{"compound": "Nb2Hf4C3P3", "space_group": "C2/c, no. 15", "method": "r2SCAN", "resistivity–mean free path product along the worst axis [×10⁻¹⁶ Ω m²]": 47.5}
{"compound": "Y3C2Bi", "space_group": "P63/mmc", "method": "r2SCAN", "resistivity–mean free path product along the worst axis [×10⁻¹⁶ Ω m²]": 167}
{"compound": "Y4SbAs2Te", "space_group": "P2/m", "method": "r2SCAN+rVV10", "resistivity–mean free path product along the worst axis [×10⁻¹⁶ Ω m²]": 30.5}
{"compound": "Fe5NbZr4", "space_group": "P4/mmm, no. 123", "method": "r2SCAN", "resistivity–mean free path product along the worst axis [×10⁻¹⁶ Ω m²]": 25.0}
{"compound": "Ca2YMgSe4", "space_group": "P2/m", "method": "r2SCAN", "resistivity–mean free path product along the worst axis [×10⁻¹⁶ Ω m²]": 34.5}
{"compound": "Sc4GeAsSe2", "space_group": "P2/m, no. 10", "method": "r2SCAN", "resistivity–mean free path product along the worst axis [×10⁻¹⁶ Ω m²]": 24.7}
{"compound": "Pt7ZnBi2P2", "space_group": "I4/mmm", "method": "r2SCAN", "resistivity–mean free path product along the worst axis [×10⁻¹⁶ Ω m²]": 24.9}
{"compound": "RhSc2Si2", "space_group": "C2/m, no. 12", "method": "r2SCAN", "resistivity–mean free path product along the worst axis [×10⁻¹⁶ Ω m²]": 30.9}